Cs3AuSeS [R3c] | DFT-LDA | hole mass (harmonic mean over directions) 1.414 m_e
Ba$_2$CaBi$_2$ [P$\bar{3}$m1] | MN12-L (remark: doubtful: the gap is so narrow that the bands may be inverted) | hole mass (harmonic mean over directions) 0.175 m_e
ZnHfO$_3$ [R3c] | r2SCAN meta-GGA | hole mass (harmonic mean over directions) 2.720 m_e
Sc$_2$InAlN$_4$ [C2/m] | DFT (PBEsol) | hole mass (harmonic mean over directions) 0.637 m_e | shear modulus (Hill average) 129.0 GPa | Young's modulus (Hill average) 320.8 GPa | Poisson's ratio (Hill average) 0.244 | longitudinal speed of sound in a polycrystal 8.316 km/s
HgAg$_2$SiS$_4$ [I$\bar{4}$2m] | r2SCAN meta-GGA (remark: doubtful: two programs disagree under PBEsol) | hole mass (harmonic mean over directions) 0.935 m_e
AuCrO$_2$ [Cmcm] | DFT (PBEsol) (remark: doubtful) | hole mass (harmonic mean over directions) 1.435 m_e
Bi4SSeTe4 [Cm, #8] | PBEsol+D3(BJ) | hole mass (harmonic mean over directions) 0.060 m_e
LiTiRuBi [F$\bar{4}$3m] | DFT (PBEsol) | hole mass (harmonic mean over directions) 0.763 m_e | shear modulus (Hill average) 46.30 GPa | Young's modulus (Hill average) 124.6 GPa | elastic constant C11 182.0 GPa | elastic constant C12 111.5 GPa